[rev-vdW-DF2] bilayer of α-In2Se3-type Al2Se3 (fourfold side down) on α-In2Se3-type Al2Se3 (fourfold side up) in AcBbA AcCbA stacking, stacking order: bottom → top, anions: uppercase (remark: not checked against measurements; sensitive to the choice of valence shells): energy relative to AcBbA BaAcB stacking = 66.25 meV per unit cell, interlayer spacing between the facing atomic planes = 3.897 Å